We ran ωB97X-D3(BJ) on the ScCl2 + HCl abstraction channel of the gas-phase H + ScCl3 reaction and found that its q_Sc (Hirshfeld, product 1) is 0.66 e, its length of the newly formed H–Cl bond in the second product is 1.28 Å and its MBO of the newly formed H–Cl bond in product 2 is 0.99.